bare TiN(100) versus amorphous Si3N4 with 4.3 NH2 and 4.3 NH per nm², initial uptake of bis(N,N'-diisopropylacetamidinato)cobalt with no inhibitor, precursor at 10 Pa | transition-state theory on optB88-vdW//r²SCAN+rVV10 (no better than guessing on published processes) (remark: r2SCAN+rVV10 missed its lab check on sticking probabilities; first steps on ideal surfaces, not a film's selectivity; one patch of a glass that a learned potential made; the slab has a lower form; this approach missed its lab check on selectivity; uptake on Si3N4 may be too high; uptake on TiN(100) may be too high) | log10 of the uptake rate on TiN(100) over that on Si3N4 (150 °C) 0.8 | log10 of the uptake rate on TiN(100) over that on Si3N4 (250 °C) 1.1 | log10 of the uptake rate on TiN(100) over that on Si3N4 (350 °C) 1.5